InBiO₂ (space group C2/c, monoclinic) by r2SCAN meta-GGA -> mean distance from the O site to its 4 nearest neighbours 2.281 Å
Hg₂Ge₂SeO (space group P2₁/m, monoclinic) by DFT (PBEsol) -> mean distance from the O site to its 4 nearest neighbours 2.311 Å